Q: What does r2SCAN meta-GGA give for Ta2Mn4FeIr (space group Pm, #6) (remark: not the ground state)?
A: The net spin moment is 1.7 Bohr magnetons per atom.

Q: What does DFT (PBEsol) give for ScTiCoZn (space group P4mm) (on the lattice of ScZrCoZn)?
A: The net spin moment is 0.0 Bohr magnetons per atom.

Q: What does MS-PBEl give for MoNi7 (space group Fm-3m, #225)?
A: The net spin moment is 0.3 Bohr magnetons per atom.

Task: estimate the DFT-LDA result for Na2MnS2 (space group Ibam, #72) (on the lattice of Na2CoS2).
Answer: net spin moment 1.0 Bohr magnetons per atom

Task: estimate the vdW-DF-cx result for Na2MnSnS4 (space group I-4, #82).
Answer: net spin moment 0.0 Bohr magnetons per atom

Task: estimate the DFT (PBEsol) result for Rh4NiCu (space group P3m1, #156).
Answer: net spin moment 0.3 Bohr magnetons per atom

Q: What does DFT (PBEsol) give for TiTe3 (titanium tritelluride) (space group P4/mmm, #123)?
A: The net spin moment is 0.5 Bohr magnetons per atom.

Task: estimate the DFT (PBEsol) result for Ni2Cu3 (space group Immm, #71) (+1% biaxial strain in the (100) plane).
Answer: net spin moment 0.0 Bohr magnetons per atom

Q: What does r2SCAN+SOC give for CuSiO3 (copper metasilicate) (space group R3c, #161)?
A: The net spin moment is 0.2 Bohr magnetons per atom.

Q: What does r2SCAN+rVV10 give for CuMnO2 (space group P-1, #2)?
A: The net spin moment is 0.0 Bohr magnetons per atom.

Q: What does HSE06 hybrid DFT give for BaCu3O4 (space group Cmmm) (+1.5% uniaxial strain along [001]) (remark: doubtful)?
A: The net spin moment is 0.1 Bohr magnetons per atom.

Q: What does DFT (PBEsol) give for Fe2Pd7 (space group Fmmm, #69) (spins alternating (110) planes)?
A: The net spin moment is 0.0 Bohr magnetons per atom.

Q: What does r2SCAN meta-GGA give for Mn2Pd4InSn (space group R-3m, #166) (spins alternating (0001) planes)?
A: The net spin moment is 0.0 Bohr magnetons per atom.

Q: What does mBEEF give for Zr2FeRh (space group Cmmm)?
A: The net spin moment is 0.2 Bohr magnetons per atom.

Task: estimate the r2SCAN+rVV10 result for Ag2MoBr6 (space group R-3, #148).
Answer: net spin moment 0.2 Bohr magnetons per atom

Q: What does r2SCAN meta-GGA give for AuCu3-type NpPd3?
A: The net spin moment is 0.0 Bohr magnetons per atom.